DFT results

NbSi4C5 (space group I-4m2), -0.5% uniaxial strain along [001] by GFN1-xTB (tight binding) -> density of states within about 0.2 eV of the Fermi level 0.463 states/eV per atom, energy relative to the unstrained cell 0.230 meV/atom, uniaxial stress, positive in tension -0.975 GPa
rhombohedral O₆Pb₂TiZr (space group R3m) by PBE0 -> computed band gap 4.96 eV
Pt3Ir5Si4 (space group P3m1) by MACE-MPA-0 (machine-learned potential) -> shear modulus (Hill average) 62.60 GPa, Young's modulus (Hill average) 169.4 GPa, elastic constant C11 348.9 GPa, elastic constant C12 204.7 GPa, elastic constant C13 181.9 GPa, elastic constant C33 166.2 GPa
hexagonal As₂Mg₄Se (space group P6̄m2) by HSE06+D3(BJ)-ATM -> computed smallest direct gap 1.405 eV
trigonal AlGaN₂ (space group P3m1), P3m1 atomic arrangement with 50% mixed pairs by PET-OMAD-S (machine-learned potential) -> energy relative to the P3m1 order with 33% unlike pairs -0.055 meV/atom
zinc-blende InP (space group F-43m) by WC -> mean electron mass 0.04 m_e; vs experimental value: electron mass = 0.08 m_e (300 K)
trigonal ReS₄Se₄W₃ (space group P3m1) by PBE+D3(BJ) -> energy of formation -0.61 eV/atom
rhombohedral OSeTeY₂ (space group R3m) by PBE -> hole mass (harmonic mean over directions) 0.291 m_e